InGaZnO$_{4}$ (amorphous), In atom (bonded to 6 O; 2.66 Å from the defect) at interstitial H (charge +1; as a hydroxyl; nearest metals Zn at 2.4 Å, Zn at 2.5 Å, Zn at 2.5 Å, In at 2.7 Å and Ga at 2.9 Å) by LAK on r²SCAN geometries (remark: such values missed their lab check, which had only other elements; a learned potential made the glass) → quadrupole coupling C_Q of ¹¹⁵In -234 MHz